compound  case  method  remark  result
hydroxylated m-HfO2(-111) with 2.3 terminal and 2.3 bridging OH groups per nm²  band of the Hf-O stretch of OH bonded to two Hf (mixed with the bend of OH bonded to two Hf; the higher in wavenumber of 2 such; one mode per cell) at the reacting site before the step O-H* + O-HfCl3* → (O)2HfCl2* + HCl (earlier: HfCl4 binds at O-H and loses Cl as HCl), in-plane cell area of 1.3 nm²  r2SCAN+rVV10  such values missed their lab check in r2SCAN+rVV10; less sure, as it couples to atoms that were held  harmonic wavenumber 605 cm-1
α-cristobalite SiO2(101) with 4.9 single silanols per nm²  band of the bend of OH bonded to Si (mixed with the Si-O stretch of OH bonded to Si; motion of the slab's own bonds; one mode per cell) at the reacting site before the step O-SiMe3* + SiH2(NEt2)2 → O-SiH2(NEt2)* + SiMe3(NEt2) (earlier: SiMe3(NMe2) binds at O-H and loses NMe2 as HNMe2), 1.6 nm² cell  DFT (PBEsol)  not checked against measurements; rough, from few k-points  infrared intensity (per cell, summed over both in-plane directions) 82 km/mol